{"formula": "NiAs-type BeSe", "case": "P = 4 GPa", "xc": "GGA-PBEsol", "electron effective mass [m_e]": 0.41}
{"formula": "monoclinic CdMnTe2", "sg": "Cm", "case": "+2% (001) biaxial strain, out-of-plane dimension fixed", "xc": "GGA-PBEsol", "remark": "doubtful", "electron effective mass [m_e]": 1.23}
{"formula": "zinc blende SiGe", "case": "-1.2% uniaxial strain parallel to [001]", "xc": "GGA-PBEsol", "remark": "doubtful: the gap is so narrow that the bands may be inverted", "electron effective mass [m_e]": 0.27}
{"formula": "monoclinic Cd5Pb3S7Te", "sg": "Cm", "xc": "WC", "electron effective mass [m_e]": 0.51}
{"formula": "PbZrO3", "sg": "Amm2", "case": "+1.5% uniaxial strain along [001], other dimensions held", "xc": "GGA-PBEsol", "electron effective mass [m_e]": 0.35}
{"formula": "monoclinic CsTlIn2Cl4", "sg": "P2/m", "xc": "LDA (VWN)", "remark": "doubtful", "electron effective mass [m_e]": 0.42}
{"formula": "GeSi7", "sg": "Cm", "case": "+1.6% biaxial strain in the (010) plane", "xc": "r2SCAN meta-GGA", "electron effective mass [m_e]": 0.27}
{"formula": "monoclinic Cs2InSb", "sg": "P21/m", "case": "-1% uniaxial strain parallel to [010]", "xc": "HSE06 hybrid DFT", "remark": "doubtful", "electron effective mass [m_e]": 0.59}